Simulation summary

At the TM level, neutral hydrogen at an interstitial site in BaBiO6Os (P312, No. 149) (27-atom host supercell) shows a density of states within about 0.4 eV of the Fermi energy of 0.345 states/eV per atom, a spin polarization ratio near the Fermi energy of 39.26 %, a cell spin magnetic moment of 1.999 μ_B and a maximum local spin moment of 0.488 μ_B.

At the r2SCAN+D3(BJ)-ATM level, orthorhombic perovskite potassium niobate shows a computed largest energy gap near the Fermi level of 2.494 eV and a computed E_LUMO − E_HOMO of 2.494 eV.

According to r2SCAN+D3(BJ)-ATM, AsCuPd5 (P4/mmm, No. 123) has a density of states within about 0.4 eV of the Fermi energy of 0.556 states/eV per atom.

According to LAK, a neutral Be-on-Mg antisite in MgBeZn2O4 (I-42m) (40-atom cell, from the pure elements) (remark: doubtful: it includes the strain energy of another functional's geometry) has a defect formation energy of 0.56 eV.

At the PET-MAD-S 1.6 (machine-learned potential) level, the neutral calcium vacancy (site 1 of 3) in Ag6Ca5Sr (P2/m, No. 10) (24-atom cell, chemical potentials of the pure elements) shows a defect formation energy of 0.76 eV.

At the GGA-PBEsol level, the (100) surface plane of AlCaMgPt2 (I-4m2, No. 119) (film thickness 10.2 Å) shows a work function of 3.77 eV.

At the SCAN+rVV10 level, GeInTe3 (P-31m, No. 162) shows a formation energy from the elements of -0.20 eV per atom.

According to r2SCAN+D4+SOC, Se substituting for Br in ThBrCl (P21/m) (1 in 8) has a ΔE_sub of 0.56 eV.